When the hafnium niobium oxide HfNbO₄ (Cmmm) is calculated with HSE06 hybrid DFT, the calculated E_gap is 1.51 eV.
When Ca₂ZnPN (P2₁/m) is calculated with r2SCAN meta-GGA, the B0 is 70 GPa.
When the niobium molybdenum oxide Nb₁₅MoO₄₁ (C2) is calculated with r2SCAN meta-GGA, the niobium 4d density of states at the Fermi energy per eV per niobium atom is 0.001, the molybdenum 4d density of states at the Fermi energy per eV per molybdenum atom is 0.002 and the oxygen 2p density of states at the Fermi energy per eV per oxygen atom is 0.13.
We ran r2SCAN meta-GGA on the Au-Ag-Sn compound Au₂AgSn (Pmmn) and found that its volume is 19.0 Å³/atom.
When the Pt-Cu-Au compound PtCu₂Au (Fm3̄m) is calculated with r2SCAN meta-GGA, the electronic density of states at the Fermi level N(EF) is 0.31 per eV per atom.
We ran r2SCAN meta-GGA on the Ti-V-Ir compound TiV₅Ir₂ (P4̄m2) and found that its interband ε2 at 0.5 eV is 74, its interband ε2 at 0.75 eV is 83, its interband ε2 at 1 eV is 55, its interband ε2 at 1.25 eV is 49, its interband ε2 at 1.5 eV is 50 and its interband ε2 at 2 eV is 38.
When the strontium calcium silicide Sr₂Ca₃Si₇ (P6̄2m) is calculated with r2SCAN meta-GGA, the modulus of the calcium nuclear quadrupole coupling e²Qq/h is 0.441 MHz and the highest nuclear quadrupole resonance frequency of calcium is 0.090 MHz.
When the Zr-Ag-In compound Zr₂Ag₃In₃ (Pmmm) is calculated with r2SCAN meta-GGA, the C11 is 132 GPa, the C12 is 72.4 GPa, the C13 is 91.8 GPa, the C22 is 116 GPa, the C23 is 93.9 GPa and the C33 is 114 GPa.